Crystal & Symmetry & Case & Functional & Remark & Result \\
\hline
Zr$_5$TiGa$_2$C$_2$ & Amm2 & - & DFT (PBEsol) & - & formation energy -0.72 eV/atom \\
MgPtPdAl(110) surface & F$\bar{4}$3m & 13.1 Å film & mBEEF & - & vacuum work function 4.62 eV \\
Ba3Pd7In2 & C2/m & - & DFT (PBEsol) & - & density of states within about 0.4 eV of the Fermi energy 0.435 states/eV per atom \\
Hf$_2$Nb$_2$Zn(110) surface & I4/mmm & 9.4 Å film & DFT-LDA & - & vacuum work function 4.64 eV \\
Y$_3$Rh$_3$In$_2$ & P6$_3$/mcm & neutral antisite In on the Rh sublattice, 32-atom cell, from the pure elements & r2SCAN+SOC & doubtful: it includes the strain energy of another functional's geometry & formation enthalpy 1.27 eV \\
Co$_2$Cu$_2$Al(10$\bar{1}$1) surface & R$\bar{3}$m & 8.8 Å film & HSEsol & - & computed bandgap 0.00 eV \\
Hg2SiGeO6 & R-3 & - & MACE-MPA-0 (machine-learned potential) & - & cell volume per atom 10.7 Å³/atom \\
Ta$_2$Nb$_5$Pd & I4/mmm & neutral antisite Nb on the Pd sublattice, 32-atom cell, from the pure elements & PET-OMat-S (machine-learned potential) & - & formation enthalpy 0.32 eV \\
MgPb2S2Se & P-3m1 & neutral Se-on-Pb antisite, 24-atom cell, from the pure elements & DFT-LDA & doubtful: it includes the strain energy of another functional's geometry & formation enthalpy 2.15 eV \\
TiTa$_2$C$_2$ & C2/c & - & DFT (r2SCAN) & - & separation of the closest pair of atoms 2.107 Å \\
V3Cr5 & Im-3m & - & DFT (r2SCAN) & - & density of states within about 0.4 eV of the Fermi energy 0.774 states/eV per atom \\
Sc8P3S4 & C2/m & neutral S vacancy (site 2 of 3), 30-atom cell, from the pure elements & MS-B86bl & doubtful: it includes the strain energy of another functional's geometry & formation enthalpy 4.50 eV \\
Cs$_4$PtO$_4$ & I4/m & - & DFT (PBEsol) & - & bulk elastic modulus 23 GPa \\
Fe$_5$Sn(10$\bar{1}$0) surface & P$\bar{3}$m1 & 10.6 Å film & hybrid DFT (HSE06) & - & density of states within about 0.2 eV of the Fermi energy 0.312 states/eV per atom; spin polarization near the Fermi level -11.29 %; largest atomic spin magnetic moment 3.068 μ_B \\
Cd$_2$Zn$_4$S$_3$Te$_3$ & P3m1 & Hg replacing Cd (next to 3 S and 1 Te), 1 in 8 & hybrid DFT (HSE06) & - & a-axis length 4.192 Å; unit-cell edge length c 20.69 Å; ⟨d⟩ from the doped site to its 4 NNs 2.636 Å; change in cell volume per atom 0.060 % \\
La2Pd3InSn4 & P-4m2 & - & r2SCAN+SOC & - & density of states within about 0.4 eV of the Fermi energy 0.374 states/eV per atom \\
InGaSeTe & P63mc & sheet, 1 layer & HSE06+D3 & - & energy of cleavage 0.19 J m-2 \\
V$_2$Pt(001) surface & Fmmm & 11.7 Å film & LDA (VWN) & doubtful: it includes the strain energy of another functional's geometry & E$_{surf}$ 3.62 J m-2 \\
cubic HoAg2In & Fm-3m & In-site Mg, 1 out of 8 & MS0 & doubtful: the cells may be in different spin or electronic states, so their differences needn't come from the stated change & density of states within about 0.4 eV of the Fermi energy 1.137 states/eV per atom; spin polarization near the Fermi level -31.42 % \\
Sc$_2$Ag$_3$(110) surface & I4/mmm & 4.9 Å film & DFT (r2SCAN) & - & density of states within about 0.2 eV of the Fermi energy 0.873 states/eV per atom \\
Ga$_2$PAs & P2$_1$/m & - & hybrid DFT (HSE06) & - & a-axis length 6.818 Å; b 3.937 Å; unit-cell edge length c 6.906 Å; theoretical density 4.653 g cm⁻³; average distance from each atom to its closest neighbor 2.355 Å; β (conventional cell) 109.2 degrees \\
AgGaBr$_2$I$_2$ & P1 & neutral antisite Ga on the Br sublattice (site 1 of 2), 30-atom cell, from the pure elements & DFT-LDA & doubtful: it includes the strain energy of another functional's geometry & formation enthalpy 2.63 eV \\
D019 Ti$_3$Sn & P6$_3$/mmc & - & hybrid DFT (HSE06) & - & density of states within about 0.4 eV of the Fermi energy 0.772 states/eV per atom \\
Cs$_3$GeF$_7$ & P4/mbm & neutral vacancy on the Cs sublattice (6-fold site), 44-atom cell, from the pure elements & SevenNet-0 (machine-learned potential) & - & formation enthalpy 3.96 eV \\